tetragonal CsScBr<sub>2</sub>Cl [P4/mmm, tetragonal] was studied in PET-MAD-S 1.6 (machine-learned potential) (remark: doubtful: the cell and its end members may not have kept one structure), where its excess enthalpy over a mechanical mixture of Pm-3m CsScBr<sub>3</sub> and Pm-3m CsScCl<sub>3</sub> equals 5.621 meV atom⁻¹.

tetragonal CsScBrCl<sub>2</sub> [P4/mmm, tetragonal] was studied in PET-MAD-S 1.6 (machine-learned potential) (remark: doubtful: the cell and its end members may not have kept one structure), where its excess enthalpy over a mechanical mixture of Pm-3m CsScBr<sub>3</sub> and Pm-3m CsScCl<sub>3</sub> equals 8.587 meV atom⁻¹.